When an H interstitial near the interface of pseudomorphic Al0.25Ga0.75As with GaAs(001) (7.0 Å into the GaAs from interface 2, bonded to 1 As + 1 Ga at charge +1, bonded to 1 Ga at charge -1) is calculated with HISS (remark: one site in one model; shallow levels aren't counted; its depth differs with its charge), the stable charge state at the VBM of GaAs is 1 e and the q(E_F = E_CBM), GaAs is -1 e.